Simulation summary

compound & symmetry & theory & result & expt. \\
\hline
lanthanum nickel bromide (La$_{6}$NiBr$_{10}$) & P$\bar{1}$ & r2SCAN+rVV10 & crystallographic density D$_{x}$ 4.82 g cm⁻³; ΔE vs. competing phases 36 meV/atom; atomisation energy per atom 4.50 eV per atom & - \\
TmAl2 & Fd-3m & r²SCAN & crystallographic density D$_{x}$ 6.35 g cm⁻³; ΔE vs. competing phases -91 meV/atom; density of states at the Fermi level 0.60 per eV per atom & density 6.286 g/cm³ (X-ray density) \\
Na$_{2}$FeS$_{2}$O$_{8}$ & P$\bar{1}$ & r²SCAN & crystallographic density D$_{x}$ 2.82 g cm⁻³; ΔE vs. competing phases 43 meV/atom; atomisation energy per atom 4.45 eV per atom & - \\
CsI·2H$_{2}$O & P4mm & r2SCAN+rVV10 & crystallographic density D$_{x}$ 3.21 g cm⁻³; ΔE vs. competing phases 32 meV/atom; atomisation energy per atom 3.38 eV per atom & - \\
intermetallic MoNi$_{6}$Al & Fm$\bar{3}$m & r²SCAN & crystallographic density D$_{x}$ 8.74 g cm⁻³; ΔE vs. competing phases 59 meV/atom; atomisation energy per atom 4.82 eV per atom; density of states at the Fermi level 0.73 per eV per atom & - \\
FeOCl·H$_{2}$O & P$\bar{1}$ & r2SCAN+rVV10 & crystallographic density D$_{x}$ 3.05 g cm⁻³; ΔE vs. competing phases 30 meV/atom; atomisation energy per atom 4.02 eV per atom & - \\
GeH$_{4}$ & R3 & r2SCAN+rVV10 & crystallographic density D$_{x}$ 2.73 g cm⁻³; ΔE vs. competing phases 158 meV/atom; atomisation energy per atom 2.53 eV per atom & - \\
Mn3Fe & P-3m1 & PBE & crystallographic density D$_{x}$ 8.26 g cm⁻³; ΔE vs. competing phases 67 meV/atom; atomisation energy per atom 4.10 eV per atom; density of states at the Fermi level 1.35 per eV per atom & - \\
P$_{2}$Cl$_{7}$ & R3 & r2SCAN+D4 & crystallographic density D$_{x}$ 2.01 g cm⁻³; ΔE vs. competing phases 32 meV/atom & - \\
iron cobalt ruthenium silicide (Fe$_{2}$Co$_{3}$RuSi$_{2}$) & P$\bar{4}$m2 & r2SCAN+rVV10 & crystallographic density D$_{x}$ 8.13 g cm⁻³; ΔE vs. competing phases 23 meV/atom; atomisation energy per atom 5.56 eV per atom; density of states at the Fermi level 0.20 per eV per atom & - \\
intermetallic MoAl$_{12}$ & Im$\bar{3}$ & r²SCAN & crystallographic density D$_{x}$ 3.26 g cm⁻³; atomisation energy per atom 3.86 eV per atom; density of states at the Fermi level 0.27 per eV per atom & density 3.28 g/cm³ (pycnometric) \\
ReOs6 & Pnma & r²SCAN & crystallographic density D$_{x}$ 22.35 g cm⁻³; density of states at the Fermi level 0.56 per eV per atom & - \\